Simulation summary

Q: What does r2SCAN give for the (01-12) surface of YScO2 (space group R-3m)?
A: The work function is 2.84 eV.

Q: What does r2SCAN+rVV10 give for IrSF (space group Pmn21)?
A: The volume is 14.6 Å³/atom.

Q: What does B3LYP give for Ca3TbAlTi3O12 (space group R3, #146) (remark: 4f moments left out)?
A: The net magnetic moment is 0.00 μB/atom.

Q: What does r2SCAN give for ScCo2Sn (space group Fm-3m, #225)?
A: The density is 7.78 g/cm³, the cohesive energy is 4.55 eV/atom and the states at Fermi level is 0.257 per eV per atom.

Q: What does r2SCAN give for BaLa5Ga3 (space group P21/c, #14)?
A: The density is 5.89 g/cm³, the energy above competing phases is 37 meV/atom, the cohesive energy is 3.81 eV/atom and the states at Fermi level is 0.48 per eV per atom.

Task: estimate the r2SCAN+rVV10 result for Sn4GeS10 (space group R-3m, #166).
Answer: step in the vacuum level across a free layer 0.00 eV

Task: estimate the HSE06 result for WN2 (space group P-6m2, #187).
Answer: computed band gap 1.66 eV

Task: estimate the r2SCAN result for AlOsO4 (space group Cmmm).
Answer: net magnetic moment 0.00 μB/atom

Task: estimate the r2SCAN+rVV10 result for Ga3CrTe6 (space group R-3m, #166).
Answer: largest atomic moment 3.43 μB, magnetisation 0.13 T, size of the spin polarisation at Fermi level 55 % and lead of parallel spins over the best other order 6 meV per magnetic atom

Q: What does r2SCAN+U give for Li22Co11O20F4 (space group C2)?
A: The density is 3.89 g/cm³ and the energy above competing phases is 69 meV/atom.

Task: estimate the r2SCAN+U+rVV10 result for FeScSb2O6 (space group R3).
Answer: net magnetic moment 0.00 μB/atom

Task: estimate the r2SCAN result for CuCr4VOS7 (space group R3m, #160).
Answer: volume 17.4 Å³/atom

Q: What does r2SCAN+rVV10 give for Zn2OS (space group P21, #4) (no spin)?
A: The density is 4.75 g/cm³ and the cohesive energy is 3.57 eV/atom.

Task: estimate the r2SCAN+rVV10 result for PtSb2S4 (space group P21/c, #14).
Answer: density 5.29 g/cm³, energy above competing phases 198 meV/atom and cohesive energy 3.61 eV/atom

Q: What does PBEsol give for NaCa3Ni2Co2N4 (space group Cmm2, #35)?
A: The computed band gap is 0.00 eV.

Q: What does derived from the RPA on the spins' coupling (on r2SCAN+U's orbitals) give for AlCr7O12 (space group P3, #143)?
A: The lead of the best antiparallel order over parallel spins by the RPA is 102 meV per magnetic atom.

Task: estimate the r2SCAN+rVV10 result for YPd3Bi3 (space group P3m1, #156).
Answer: formation energy -0.56 eV/atom

Task: estimate the r2SCAN result for AuF (space group Cmcm, #63).
Answer: volume 15.2 Å³/atom

Task: estimate the r2SCAN result for the (10-10) surface of VCo3Pd2 (space group P-62m, #189).
Answer: surface energy 1.94 J/m2

Task: estimate the r2SCAN result for ZrTiAs2 (space group P63mc).
Answer: density 6.35 g/cm³, energy above competing phases 9 meV/atom, cohesive energy 5.22 eV/atom and states at Fermi level 0.41 per eV per atom

Task: estimate the r2SCAN+rVV10 result for LaTiAs2 (space group Pbcm, #57) (remark: the magnetic order is undecided).
Answer: net magnetic moment 0.00 μB/atom

Task: estimate the r2SCAN result for the (001) surface of YMn2B2 (space group I4/mmm, #139).
Answer: surface energy 2.32 J/m2

Task: estimate the r2SCAN result for AgHf2BO6 (space group P21/c, #14).
Answer: computed least direct gap 1.86 eV

Q: What does r2SCAN give for cubic Laves phase CeOs2?
A: The volume is 18.2 Å³/atom.

Q: What does r2SCAN+rVV10 give for Pb2TiO6 (space group P321)?
A: The net magnetic moment is 0.00 μB/atom.

Q: What does r2SCAN+U+rVV10 give for Ni5O5·H2O (space group P-1, #2)?
A: The largest atomic moment is 1.66 μB, the magnetisation is 0.00 T and the lead of parallel spins over the best other order is -108 meV per magnetic atom.

Task: estimate the r2SCAN result for Ti5Fe2GeC5 (space group P4/mmm).
Answer: formation energy -0.72 eV/atom

Q: What does HSE06 give for ScMoO4F (space group C2/c, #15)?
A: The net magnetic moment is 0.00 μB/atom.

Q: What does r2SCAN+U give for Mg3VO4 (space group P4/mmm)?
A: The shear modulus is 128 GPa and the Young's modulus is 307 GPa.

Q: What does PBEsol give for Y2PtAs2 (space group P63mc, #186) (compare: mixture)?
A: The volume in PBEsol is 21.35 Å³ per atom and the formation energy in PBEsol is -1.366 eV per atom.

Q: What does r2SCAN+U give for ZrTi2O5 (space group C2/m)?
A: The largest atomic moment is 0.64 μB and the magnetisation is 0.00 T.

Task: estimate the r2SCAN result for TaMn2GeC2 (space group P63/mmc, #194).
Answer: density 9.15 g/cm³, energy above competing phases 108 meV/atom, cohesive energy 5.80 eV/atom and states at Fermi level 0.28 per eV per atom